According to HSE06+D3, α-neodymium sesquisulfide (remark: 4f levels left out) has a calculated E$_{g}$ (direct) of 1.16 eV and a calculated band-gap energy (incl. SOC) of 1.14 eV. Measurements on Nd2S3 (phase not stated) find a band gap of 2.7 eV. Measurements on Nd2S3 (γ, Th3P4-defect structure, I-43d) find a band gap of 2.5 eV.

At the r²SCAN level, LBO (lithium triborate) shows a bulk elastic modulus of 88 GPa.

According to rev-vdW-DF2, Ga2 S1 Si1 (I$\bar{4}$2d) has a net magnetization of 0.00 μ_B/atom.

According to r²SCAN, the (0001) surface of Cu3Ga (P63/mmc) has a work function of 4.87 eV.